Simulation summary

[ωB97M-V/SMD//B3LYP-D4] second intermediate in the aqueous cleavage of the Si-F bond of Si(OH)3-F by acid hydrolysis with H3O⁺, 6 further explicit waters, etchant at 1 mol/L, associative path; at this point: adduct: Si-F Wiberg bond order (bond to the leaving group) = 0.45, intrinsic atomic orbital charge on the central Si = 1.91 e, intrinsic atomic orbital charge on the leaving F = -0.63 e